Computed values

Q: What does SevenNet-0 (machine-learned potential) give for Cs2CuF6Sb (space group #123)?
A: The V/N is 20.8 Å3/atom.

Q: What does DFT (PBE) give for Al4PrY (space group #216)?
A: The V/N is 20.9 Å3/atom.

Task: estimate the DFT (PBE) result for O2Sn (space group #152).
Answer: energy per atom referenced to the P6222 structure -71.42 meV/atom

Q: What does WC give for B2La4N5 (space group #12) (uniaxial [100] strain of +0.8%)?
A: The average DOS within approximately ±0.4 eV of the Fermi level is 0.143 states/eV per atom.

Q: What does rSCAN give for LaPtSn (space group P-62m) (remark: doubtful)?
A: The average DOS within approximately ±0.2 eV of the Fermi level is 0.277 states/eV per atom.

Q: What does DFT (PBE) give for NbO6Pb2Sn (space group #25)?
A: The V/N is 16.5 Å3/atom.

Task: estimate the r2SCAN+rVV10 result for ReS4W (space group #187) (at 2 gigapascals).
Answer: calculated bandgap 0.00 eV

Task: estimate the PBE+D3(BJ) result for ordered TlGaSe1.5Te0.5 (space group #156) (uniaxial [11-20] strain of -1.2%).
Answer: strain energy per atom 0.476 meV/atom and applied uniaxial stress (σ > 0 for tension) -0.412 GPa

Q: What does HSE06@PBE give for BaHf2O6Pb (space group #25)?
A: The calculated bandgap is 4.98 eV.

Q: What does DFT-LDA give for CoPtSi2W8 (space group #89)?
A: The average DOS within approximately ±0.4 eV of the Fermi level is 0.532 states/eV per atom.

Task: estimate the PET-OMat-S (machine-learned potential) result for Sc2AsPO8 (space group I-4m2) (-0.75% biaxial strain in the (001) plane).
Answer: V/N 11.3 Å3/atom

Measurements on GaS (P63/mmc) find a band gap of 2.5 eV.
Q: What does GLLB-SC give for 2H-GaS?
A: The calculated bandgap is 2.59 eV.